Calculated properties

adsorbed NH2 on the O-terminated TiN(111) surface, where O fully occupies the next N layer and every third O carries one H, associative (non-dissociative) adsorption at 1.08 nm⁻² by r²SCAN+rVV10 (remark: an idealized termination; at best metastable, as a reacted form is lower in r2SCAN+rVV10; a bond of the surface opens) -> shortest adsorbate–surface N–Ti distance 1.89 Å, largest adsorption-induced change in N-H bond length -0.015 Å